Calculated properties

Formula; Functional; Remark; Result; measured
P-62m Pd2Si(10-10) on Pnma TcP3(100); r2SCAN+rVV10 with HSE06 band edges; this method failed a lab check: a barrier's change between two metals on one substrate; "n-type barrier height 0.37 eV; p-type barrier height 0.58 eV"; -
monolayer α-In2Se3 (tetrahedral In down) on Td-MoTe2; r2SCAN+rVV10 with HSE06 band edges; this method failed a lab check: a barrier's change between two contacts, against spectra; "n-type barrier height 0.76 eV; p-type barrier height 0.778 eV"; -
film of YSi2(10-11) [P6/mmm] on La2TiO5(001) [Pnma]; r2SCAN+rVV10 with HSE06 band edges; this method failed a lab check: a barrier's change between two metals on one substrate; "n-type barrier height 0.87 eV; p-type barrier height 4.22 eV"; -
GaN(0001) with a Ti overlayer; r2SCAN with HSE06 band edges; this method failed its lab check; "n-type barrier height 0.59 eV; p-type barrier height 2.57 eV"; Ti on GaN: Schottky barrier for electrons 0.58 eV (film, current-voltage), Schottky barrier for holes 2.3 eV (p-type, chemically cleaned, air-exposed, SXPS)
AlGaAs2(001) with a Ca5Si3 overlayer; r2SCAN with HSE06 band edges; this method failed its lab check; "n-type barrier height 0.73 eV; p-type barrier height 1.00 eV"; -
P63/mmc La(0001) on P-4m2 InGaP2(112) [zincblende (110)]; r2SCAN+rVV10 with HSE06 band edges; this method failed a lab check: a barrier's change between two metals on one substrate; "n-type barrier height 0.66 eV; p-type barrier height 1.12 eV"; -
film of FeNi3(111) [Pm-3m] on Al5C3N(0001) [P6_3/mmc]; r2SCAN+rVV10 with HSE06 band edges; this method failed a lab check: a barrier's change between two metals on one substrate; "n-type barrier height 0.66 eV; p-type barrier height 1.64 eV"; -
Pt(100)/1L SnSe contact; r2SCAN+rVV10 with HSE06 band edges; "the sheet didn't stay whole; this method failed a lab check: a barrier's change between two contacts, against spectra"; "n-type barrier height 0.85 eV; p-type barrier height 0.695 eV"; -
film of Rh(111) [Fm-3m] on InGaP2(100) [P-4m2] [zincblende (110)]; r2SCAN+rVV10 with HSE06 band edges; this method failed a lab check: a barrier's change between two metals on one substrate; "n-type barrier height 0.42 eV; p-type barrier height 1.36 eV"; -
film of Hf3AlN(010) [Cmcm] on BaS(100) [Fm-3m]; r2SCAN+rVV10 with HSE06 band edges; this method failed a lab check: a barrier's change between two metals on one substrate; "n-type barrier height 0.13 eV; p-type barrier height 2.93 eV"; -
Si(110) with a ZrB2 overlayer; r2SCAN with HSE06 band edges; this method failed its lab check; "n-type barrier height 0.39 eV; p-type barrier height 0.72 eV"; -
film of TiN(100) [Fm-3m] on PbTiO3(210) [P4mm]; r2SCAN+rVV10 with HSE06 band edges; this method failed a lab check: a barrier's change between two metals on one substrate; "n-type barrier height 0.28 eV; p-type barrier height 2.57 eV"; -
amorphous Al0.6Sc0.4O1.5 on InGaAs2; r2SCAN with hybrid band edges; "a learned potential made the glass; this method failed its lab check"; "ΔEc (Al0.6Sc0.4O1.5 minus InGaAs2) 2.915 eV; ΔEv (barrier for holes from InGaAs2 into Al0.6Sc0.4O1.5) 3.08 eV"; -
YPt2 on 3C-SiC(110); r2SCAN with HSE06 band edges; this method failed its lab check; "n-type barrier height 0.78 eV; p-type barrier height 1.44 eV"; -
monolayer GaSe on RuAl(110); r2SCAN+rVV10 with HSE06 band edges; this method failed a lab check: a barrier's change between two contacts, against spectra; "n-type barrier height 0.986 eV; p-type barrier height 2.002 eV"; -
film of Pd(100) [Fm-3m] on BaSrTi2O6(110) [I4mm] [perovskite (100)]; r2SCAN+rVV10 with HSE06 band edges; this method failed a lab check: a barrier's change between two metals on one substrate; "n-type barrier height 0.53 eV; p-type barrier height 2.78 eV"; -
P63/mmc Mg(10-11) on C2/c Y2SiO5(10-1); r2SCAN+rVV10 with HSE06 band edges; this method failed a lab check: a barrier's change between two metals on one substrate; "n-type barrier height 1.27 eV; p-type barrier height 5.29 eV"; -
film of LaNi2(111) [Fd-3m] on WSe2(0001) [P6_3/mmc]; r2SCAN+rVV10 with HSE06 band edges; this method failed a lab check: a barrier's change between two metals on one substrate; "n-type barrier height 0.53 eV; p-type barrier height 0.88 eV"; -
Sr(001) on a diamond-type C(110) substrate; r2SCAN+rVV10 with HSE06 band edges; -; n-type barrier height 3.91 eV; -
P4/mmm BaNb4O6(001) on P-4m2 InGaAs2(001) [zincblende (100)]; r2SCAN+rVV10 with HSE06 band edges; this method failed a lab check: a barrier's change between two metals on one substrate; "n-type barrier height -0.19 eV; p-type barrier height 0.75 eV"; -
TiNi on diamond(110); r2SCAN with HSE06 band edges; this method failed its lab check; "n-type barrier height 4.26 eV; p-type barrier height 1.04 eV"; -
film of LaTe(100) [Fm-3m] on CaSnO3(0001) [R-3]; r2SCAN+rVV10 with HSE06 band edges; this method failed a lab check: a barrier's change between two metals on one substrate; "n-type barrier height -0.35 eV; p-type barrier height 5.15 eV"; -
Si(110) with an ErSi overlayer; r2SCAN with HSE06 band edges; "this method failed its lab check; 4f levels left out"; "n-type barrier height 0.51 eV; p-type barrier height 0.61 eV"; ErSi on Si: Schottky barrier for electrons 0.28 eV (film, to inversion layer on p-type Si), Schottky barrier for holes 0.84 eV (p-type substrate)
film of Ti3AlC2(0001) [P6_3/mmc] on SiO2(10-10) [P3_221]; r2SCAN+rVV10 with HSE06 band edges; this method failed a lab check: a barrier's change between two metals on one substrate; "n-type barrier height 2.40 eV; p-type barrier height 5.46 eV"; -